Pca2₁ Hf0.5Zr0.5O2 with 3.12% C on the cation sites (zero external stress, one special quasi-random Zr16Hf15CO64 cell, domain-wall-free switching with interchange of the spacer and polar layers) was studied in LDA (remark: not checked against measurements), where its polarization reversal barrier equals 83.4 meV per formula unit, its reaction energy of polarization switching, E_final − E_initial, without dopant rearrangement equals 64.4 meV per formula unit and its spontaneous polarization P_s (half the switched charge along c) equals 50.2 μC/cm².
Technetium replacing hafnium in monoclinic HfO2 [P2_1/c] (overall spin moment 2 μB when the defect charge is -1, 1 μB when it is -2) was studied in HISS, where its mass-weighted displacement ΔQ between charge states -1 and -2 equals 1.60 amu^½ Å and its max. atomic displacement, -1/-2 equals 0.11 Å.
Within scalar-relativistic ωB97M-V, the Se + Sb system (two neutral atoms in free space) (lowest-energy state found, with respect to the isolated atoms) (remark: not checked against measurements) is found to have an interaction energy ΔE_int at 2.2 Å of -2.768 eV.
One H2 molecule in fluorosilicate glass (SiOF) with 7% F (modelled as Si36F8O68) (at one cell's bottleneck, in a ring of 8 Si and 8 O atoms, centred 2.4 Å from the nearest atom of the undisturbed glass, closest contact H to O 2.51 Å) was studied in transition-state theory on r2SCAN+rVV10 (remark: not checked against measurements; the glass is a bond-switching model; uncertain by an order of magnitude or more; a real film may be far more permeable), where its log10 of that cell's dilute-gas permeability in mol/(m s Pa) at 25 °C equals -15.3, its log10 of that cell's dilute-gas permeability in mol/(m s Pa) at 200 °C equals -14.1, its log10 of that cell's dilute-gas permeability in mol/(m s Pa) at 400 °C equals -13.5 and its log10 of that cell's dilute-gas permeability in mol/(m s Pa) at 900 °C equals -12.7.
The (O(i) + O(i)) complex in ordered Hf0.5Zr0.5O2 [Pc, monoclinic] (polar orthorhombic phase, Hf and Zr in alternate (001) planes, charge -1, spin 1/2, about C1 symmetry, nucleus: Zr with 9 O at 2.04 to 2.82 Å, 2.1 Å from the atom with the most spin) was studied in DD-PBE0 on HSE06 geometries (remark: this charge is never the stable one; the isotropic part is numerically unsure by about 3 MHz; the isotropic part lacks core polarization), where its isotropic hyperfine parameter a for zirconium-91 equals 14.4 MHz.
A Ga atom (neighbours O at 1.84, 1.85, 1.85 and 1.86 Å; nearest metal Zn at 3.11 Å; 4.58 Å from the defect) at an O vacancy (charge +1; the missing O was bonded to 2 In, 1 Ga and 1 Zn; nearest metals Ga at 1.7 Å, Zn at 2.0 Å, In at 2.5 Å, In at 2.9 Å and Ga at 3.2 Å) in low-density a-InGaZnO4 model with ρ = 5.53 g·cm⁻³ was studied in LAK on r2SCAN geometries (remark: a learned potential made the glass; this form is never the stable one in HSE06), where its s-like net spin within the atom's PAW radius equals 0.005 electrons, its p-projected spin density integrated over the atomic PAW sphere equals 0.007 electrons and its d-orbital spin population in the atom's PAW sphere equals 0.001 electrons.
Within rev-vdW-DF2, the reaction N2* → 2 N* on Mo(110) precovered with 7.1 NH per nm² (1.12 nm² cell) (remark: the layer has a lower arrangement that the search missed; the layer rearranges into a higher form than its reference, and a lower one may exist; the search may have missed a lower arrangement of the layer) is found to have a stretched N–N distance of the dissociating bond in the transition state of 1.73 Å, an abs(ν_imag) at the TS, rigid slab of 630 cm-1, a net QTAIM charge on the adsorbate in the transition state of -1.81 e and an E_ZPE(TS) − E_ZPE(IS) of -0.05 eV.
The reaction Co(C2H5)2* → Co vacancy + Co(C2H5)2(g) at a top Co atom (originally bonded to 5 Cl) on (10-14) CoCl2 (A = 1.49 nm² per surface cell) was studied in HSE06-D3(BJ)//r2SCAN+rVV10 (remark: not checked against measurements; another spin state is close in energy; its electronic state is in doubt), where its energy change on desorption of the etch product equals 1.90 eV.
polar orthorhombic (Pca21) ZrO2 with Y on 6.25% of the cation sites and Ta on 6.25% of the cation sites ((001) film at 0% biaxial strain, one quasi-random Zr28Y2Ta2O64 cell, uniform polarization reversal through the tetragonal structure) was studied in HSE06 on r2SCAN+rVV10 geometries (remark: not checked against measurements; probably an upper bound), where its polarization reversal barrier equals 37.8 meV per formula unit.
Within PBE0-D3(BJ)//ωB97X-D3(BJ), I⁺ fragment ion production via e⁻ + AlH2I → AlH2 + I⁺ + 2e⁻ in the gas phase (remark: not checked against measurements) is found to have a thermodynamic threshold energy at 0 K of 13.92 eV.
the gas-phase reaction ReCp(CO)2(PMe3) → ReCp(CO)2 + PMe3 was studied in a collision-limit estimate on r2SCAN-D4//PBE0-D3(BJ) (remark: not checked against measurements), where its log10(k∞,max/s⁻¹) at 200 °C equals -13.5, its log10(k∞,max/s⁻¹) at 300 °C equals -7.7 and its log10(k∞,max/s⁻¹) at 400 °C equals -3.7.
Within HSE06 on r2SCAN+rVV10 geometries, t-phase HfO2 (P42/nmc) with 3.12% Ba (cation-site basis) and 1.56% compensating O vacancies (O-site basis) (Hf31BaO63 SQS supercell, one configuration, matched to the polar phase's (111) plane at -1% biaxial strain, own lowest-energy orientation) (remark: not checked against measurements; the tetragonal cell is distorted, and is tetragonal only on average) is found to have a highest occupied level relative to that of the polar Pca2_1 film, aligned at the anions of -0.05 eV and a CBO with respect to the polar Pca21 film, aligned at the anions of 0.40 eV.
Within PBEsol (partly with r2SCAN force constants) + T-matrix and Boltzmann transport, Ca(Si) in 4H-SiC [P6_3mc, hexagonal] (quasicubic silicon position in the 4H lattice, net charge +1, 3 unpaired e⁻, defect conc. 1 x 10^20 cm^-3, free-carrier scattering not included) (remark: the same calculation in r2SCAN missed its lab check on dopants that give free carriers; the defect's scattering is probably a little low; leaves out scattering by the defect's spin or reorientation; from a small supercell, whose images affect the defect strongly) is found to have a lattice thermal conductivity perpendicular to the c axis at 300 K of 155 W/m-K and a c-axis lattice thermal conductivity κ_L at 300 K of 135 W/m-K.
An O atom (bonded to 1 In and 2 Ga; 3.19 Å from the defect) at interstitial H (charge -1; as H on metal; nearest metals Zn at 1.7 Å, Zn at 1.8 Å, In at 2.1 Å, In at 3.1 Å and In at 3.3 Å) in In-Ga-Zn oxide (amorphous, 2:1:1 metal atomic ratio) was studied in HSE06 on r2SCAN geometries (remark: such values missed their lab check; a learned potential made the glass; usually not the lowest form at this charge), where its ¹⁷O C_Q equals 5.21 MHz.
the Li + Rh system (two neutral atoms in free space) (lowest-energy state found, with respect to the isolated atoms) was studied in scalar-relativistic MP2 (remark: not checked against measurements), where its interaction energy ΔE_int at 0.35 Å equals 806.8 eV, its interaction energy ΔE_int at 0.4 Å equals 564.9 eV, its interaction energy ΔE_int at 0.45 Å equals 403.5 eV, its interaction energy ΔE_int at 0.5 Å equals 294.2 eV, its interaction energy ΔE_int at 0.6 Å equals 165.4 eV and its interaction energy ΔE_int at 0.7 Å equals 97.69 eV.
Within r2SCAN + T-matrix and Boltzmann transport, interstitial H in α-Al2O3 [R-3c] (charge -1, no free-carrier scattering, 1e20 defects/cm³) (remark: this method missed its lab check on dopants that give free carriers; the defect's scattering is probably a little low) is found to have a defect contribution to the mean phonon scattering rate at 2 THz of 0.72 ns⁻¹, a defect contribution to the mean phonon scattering rate at 3 THz of 3.8 ns⁻¹, a defect contribution to the mean phonon scattering rate at 4 THz of 12 ns⁻¹, a defect contribution to the mean phonon scattering rate at 6 THz of 110 ns⁻¹, a defect contribution to the mean phonon scattering rate at 8 THz of 120 ns⁻¹ and a defect contribution to the mean phonon scattering rate at 12 THz of 140 ns⁻¹.
Within optB88-vdW//rev-vdW-DF2, the elementary step CH3CCH* + * → CH3CC* + H* on Mo5Si3(110) with Si termination (remark: not checked against measurements) is found to have a reaction energy relative to isolated adsorbed species, without coadsorbate interactions of 0.35 eV.
the gas-phase dissociative ionization e⁻ + SiMe3(OEt) → SiMe3 + OEt⁺ (rearranged) + 2 e⁻ was studied in ωB97M-V//ωB97X-D3(BJ) (remark: not checked against measurements), where its thermodynamic threshold energy at 0 K equals 11.34 eV.
Within GGA-PBEsol, Pca2₁ Hf0.5Zr0.5O2 with 9.38% Ti on the cation sites (zero stress, single Zr15Hf14Ti3O64 SQS, homogeneous polarization switching via Pbcm, O ions crossing the cation planes) (remark: the same calculation in r2SCAN+rVV10 missed its lab check; real films switch at far lower fields) is found to have an intrinsic switching field from the maximum slope of the energy path, forward of 14.4 MV/cm and an intrinsic switching field from the maximum slope of the energy path, backward of 14.4 MV/cm.
CHC(C)OH* → CHC(C)O* + H* on Ir(211) was studied in RPBE//rev-vdW-DF2, where its activation energy from the adsorbed reactant equals 0.73 eV.
The reaction Ru(chd)(CO)2* + H2 → RuH(CO)2(chd·H)* (and then RuC8H10O2 leaves to the gas) on methylated amorphous SiO2 (a model of SiOCH), with 2.8 Si-CH3 and 1.4 OH per nm², carrying the product of Ru(chd)(CO)3 → Ru(chd)(CO)2* + CO (supercell area 1.45 nm², p_gas = 10 Pa) was studied in transition-state theory on r2SCAN+rVV10 (remark: not checked against measurements; an upper limit; one patch of a glass that a learned potential made; the slab may have a lower form), where its lg(r_net / s⁻¹) per site, competing pathways excluded, T = 150 °C equals -1.4, its lg(r_net / s⁻¹) per site, competing pathways excluded, T = 250 °C equals -0.6, its lg(r_net / s⁻¹) per site, competing pathways excluded, T = 350 °C equals -0.1 and its lg(r_net / s⁻¹) per site, competing pathways excluded, T = 450 °C equals 0.3.
CO on the (0001) surface of ruthenium precovered with 9.8 oxygen atoms per nm² (lateral cell area: 1.02 nm²) was studied in optB88-vdW//rev-vdW-DF2 (remark: the same calculation in rev-vdW-DF2 missed its lab check on clean surfaces), where its E_ads (negative if bound) equals -1.70 eV and its shift in adsorption energy vs. the clean surface (positive if weaker) equals 0.28 eV.
[Si(C6H5O7)(OH)3]2- (solvent: water) (trigonal bipyramidal, singlet, ligand bound by 1 alcohol O and 1 carboxyl O, protonated at carboxyl O; ligand, in any protonation state: citrate) was studied in ωB97M-V/SMD//B3LYP-D4 with no outer waters, where its energy of the highest occupied molecular orbital equals -9.614 eV, its E_LUMO (possibly a diffuse state) equals 0.829 eV, its continuum solvation free energy ΔG_solv equals -754.5 kJ/mol and its dipole moment relative to the centre of mass equals 12.08 D.
A Zn atom (bonded to 4 O at 1.84 to 2.05 Å) in gallium zinc oxide (amorphous, 2 Ga per 1 Zn) (sample 2, generated by quenching, no defect introduced) was studied in HSE06 on r2SCAN geometries (remark: such values missed their lab check; a learned potential made the glass), where its ⁶⁷Zn quadrupolar coupling constant C_Q equals 31.7 MHz.